Simulation summary

formula & space group & case & method & remark & surface energy [J/m²] \\
\hline
NiMnAs (11-22) surface & P-62m & - & r2SCAN & - & 1.14 \\
Ca2ThGeMo2O12 (0 0 1) surface & I4_1/a & - & r2SCAN & - & 0.46 \\
HgPbS (1 0 -1) surface & P2_1/m & - & r²SCAN+rVV10 & - & 0.21 \\
P2Te2S (10-11) surface & R-3m & - & r²SCAN+rVV10 & perhaps lowered by a distortion & 0.21 \\
LiBiSe2 & R-3m & (10-14) surface & r²SCAN+rVV10 & - & 0.40 \\
Al2Ni (1 1 0) surface & Fm-3m & no spin & r2SCAN & - & 1.64 \\
Sc2C3 & I-43d & (211) surface & r2SCAN & - & 1.15 \\
WAg4O5 (1 2 1) surface & I-4 & - & r²SCAN+U & may be polar & 0.52 \\
Sn4GaDy3 (12-30) surface & P-6 & - & r2SCAN & - & 0.79 \\
Y4NbN5 & C2/m & (101) surface & r2SCAN & - & 1.21 \\
MgIn4N5 & I-4 & (211) surface & r²SCAN+rVV10 & - & 1.32 \\
tetragonal WO3 (1 1 0) surface & P4/ncc & - & r²SCAN+U & perhaps lowered by a distortion & 0.68 \\